Crystal & System & Functional & Remark & Initial-state chemical shift of the O 1s binding energy from its mean in the defect-free film [eV] & ΔE$_{B}$(O 1s, initial state) with respect to the same site in the defect-free cell [eV] \\
\hline
amorphous In-Ga-Zn oxide (In:Ga:Zn = 1:3:6) & O atom (bonded to 1 Ga and 2 Zn; 2.60 Å from the defect) at an O vacancy holding one H (charge -1; as H on metal; the missing O was bonded to 2 Ga and 2 Zn; nearest metals Zn at 1.8 Å, Zn at 2.2 Å, Ga at 2.7 Å, Ga at 3.1 Å and Ga at 3.4 Å) & r2SCAN & not checked against measurements; a learned potential made the glass; it may ionize in a larger cell; metals trap two of the electrons, and in HSE06 such forms are almost never as stable as charge +1; without the cell's charged background, about 0.2 eV higher per unit of positive charge; with the core hole its sign may differ & -0.21 & 0.17 \\